Formula; Symmetry; System; Theory; Result
La₂Pd₃; Immm, No. 71; -; HISS; electronic density of states near the Fermi level (within about 0.2 eV) 0.546 states/eV per atom
La₂CuSi; Pmmm, No. 47; on the lattice of La2AgSi; DFT-PBEsol; "electronic density of states near the Fermi level (within about 0.2 eV) 0.827 states/eV per atom; average Fermi velocity 3.193 10⁵ m/s; Drude plasma energy ħω_p averaged over directions 3.702 eV; direction-averaged ρλ 16.40 10⁻¹⁶ Ω m²"